SrCuOSe (space group P63mc) | r2SCAN | unscreened plasma energy of free electrons: 2.66 eV | least unscreened plasma energy over polarisations: 0.95 eV | lowest plasmon: 2.25 eV | width of clear window above plasmon: 1.80 eV | plasmonic quality −ε1/ε2 at 633 nm: 0.06 | sunlight absorbed by an opaque piece: 65 %